monoclinic CaN (001) [C2/m, monoclinic] (top layer Ca, then N, from the bulk band edges) was studied in r²SCAN, where its ionization energy equals 1.8 eV.
Within r2SCAN+rVV10, triclinic CoEr₆Br₁₀ (001) [P1̄, triclinic] (top layer Br, then Br and Br, from the bulk band edges) (remark: 4f levels left out) is found to have an ionization energy of 4.1 eV.
orthorhombic LaSiAs₃ (100) [Pna2₁, orthorhombic] (top layer 2 As, then Si, from the bulk band edges) was studied in r²SCAN, where its ionization energy equals 4.5 eV.
tetragonal ordered Hg₀.₅Zn₀.₅Te (112) [P4̄m2, tetragonal] (top layer Te, then HgZn, from the bulk band edges) was studied in r2SCAN+rVV10, where its ionization energy equals 5.1 eV.